Simulation summary

Formula, Space group, Method, ΔHf [eV/atom]
Zr4SnB2N2, P6_3mc, r2SCAN, -1.33
Ni(HNO3)(NO3)2, Cc, r²SCAN+U+rVV10, -0.55
V3W2Re2Os2Al, I4/mmm, r2SCAN, -0.31
Mg4Rh7Ge6, Im-3m, PBEsol, -0.59